Task: estimate the r2SCAN+rVV10 with HSE06 band edges result for F-43m CdTe(110) on F-43m ScPtSb(110), fit 2.
Answer: valence offset (film less substrate) -1.33 eV and conduction offset (film less substrate) -0.814 eV

Task: estimate the r2SCAN+rVV10 with HSE06 band edges result for Fm-3m PbS(111) on Fm-3m Be2C(111).
Answer: valence offset (film less substrate) -0.0795 eV and conduction offset (film less substrate) -1.55 eV

Task: estimate the r2SCAN+rVV10 with HSE06 band edges result for a film of P2₁/m HfSe₃(001) on Pnma CaMnO₃(001).
Answer: valence offset (film less substrate) 1.46 eV and conduction offset (film less substrate) 0.375 eV

Q: What does r2SCAN+rVV10 with HSE06 band edges give for a film of Cmce BaSiN₂(010) on Fm3̄m ThO₂(110)?
A: The valence offset (film less substrate) is 2.24 eV and the conduction offset (film less substrate) is 0.346 eV.